Simulation summary

β-Si3N4 (space group P63/m), N on Si's site, charge +2, spin 1/2, about Cs symmetry, nucleus: N with 3 Si at 1.72 to 1.73 Å, 2.8 Å from the atom with the most spin, mean of 2 alike by r²SCAN on HSE06 geometries -> ¹⁴N nuclear quadrupole coupling constant -2.19 MHz, spin density integrated over the atom's Voronoi cell 0.018 electrons
Si2N2O (space group Cmc21), O on N's site next to a vacancy of N, charge +1, spin 1/2, about C1 symmetry, nucleus: N with 3 Si at 1.71 to 1.74 Å, 4.7 Å from the atom with the most spin by r²SCAN on HSE06 geometries (remark: this charge is never the stable one) -> ¹⁴N nuclear quadrupole coupling constant -1.81 MHz, spin density integrated over the atom's Voronoi cell 0.060 electrons
AlN, aluminum self-interstitial, charge +2, spin 1/2, about C3v symmetry, nucleus: N with 4 Al at 1.87 to 1.89 Å, 5.7 Å from the atom with the most spin, mean of 3 alike by DD-PBE0 on HSE06 geometries (remark: this charge is never the stable one) -> ¹⁴N nuclear quadrupole coupling constant -0.17 MHz, spin density integrated over the atom's Voronoi cell 0.006 electrons
GaN, hydrogen interstitial complexed with a phosphorus-on-nitrogen substitution, charge 0, spin 1/2, about Cs symmetry, nucleus: N with 4 Ga at 1.94 to 1.96 Å, 4.93 Å from the atom with the most spin by r²SCAN on HSE06 geometries (remark: this charge is never the stable one) -> ¹⁴N nuclear quadrupole coupling constant 0.36 MHz, spin density integrated over the atom's Voronoi cell 0.042 electrons
zinc-blende BN, nitrogen self-interstitial, charge +1, spin 1, about D2d symmetry, nucleus: N with 4 B at 1.52 to 1.58 Å, 2.25 Å from the atom with the most spin, mean of 8 alike by PBEsol on HSE06 geometries (remark: the sign means little, as η is near 1) -> ¹⁴N nuclear quadrupole coupling constant -0.45 MHz